Computed values

DD-PBE0 on HSE06 geometries gives Cu on Ga's site in wurtzite GaN (P63mc) (charge +1, spin 3/2, about C3v symmetry, nucleus: Ga with 4 N at 1.94 to 1.95 Å, 5.51 Å from the atom with the most spin, mean of 3 alike) (remark: the isotropic part lacks core polarization) an A_iso(⁶⁹Ga) of -3.24 MHz and a dipolar hyperfine coupling T(⁶⁹Ga) (A∥ = A_iso + 2T) of 0.15 MHz.
DD-PBE0 on HSE06 geometries gives N in an interstitial position in beta-Ga2O3 (charge +1, spin 1, about Cs symmetry, nucleus: Ga with 4 O at 1.79 to 2.01 Å, 2.69 Å from the atom with the most spin) (remark: the isotropic part lacks core polarization) an A_iso(⁶⁹Ga) of 25.4 MHz and a dipolar hyperfine coupling T(⁶⁹Ga) (A∥ = A_iso + 2T) of 5.26 MHz.
HSE06 predicts that Cl on As's site in zinc-blende GaAs (F-43m) (charge +1, spin 1/2, about C3v symmetry, nucleus: Ga with 3 As at 2.45 to 2.46 Å, with the most spin) (remark: this charge is never the stable one; the isotropic part lacks core polarization) has an A_iso(⁶⁹Ga) of 2258 MHz and a dipolar hyperfine coupling T(⁶⁹Ga) (A∥ = A_iso + 2T) of 78.7 MHz.
DD-PBE0 on HSE06 geometries gives H in an interstitial position in zinc-blende GaP (F-43m) (charge 0, spin 1/2, about C3v symmetry, nucleus: Ga with 4 P at 2.37 to 2.63 Å, with the most spin) (remark: this charge is never the stable one; the isotropic part lacks core polarization) an A_iso(⁶⁹Ga) of 1341 MHz and a dipolar hyperfine coupling T(⁶⁹Ga) (A∥ = A_iso + 2T) of 61.6 MHz.
HSE06 predicts that Li on Zn's site next to N on O's site in InGaZnO4 (P2/m) (Ga and Zn ordered in rows, charge +1, spin 1/2, on the O site with 2 Ga and 2 Zn at a mean 2.03 Å, about C1 symmetry, nucleus: Ga with 4 O at 1.87 to 2.06 Å and 1 N at 2.10 Å, 2.1 Å from the atom with the most spin) (remark: this charge is never the stable one; the isotropic part lacks core polarization) has an A_iso(⁶⁹Ga) of 4.02 MHz and a dipolar hyperfine coupling T(⁶⁹Ga) (A∥ = A_iso + 2T) of 7.90 MHz.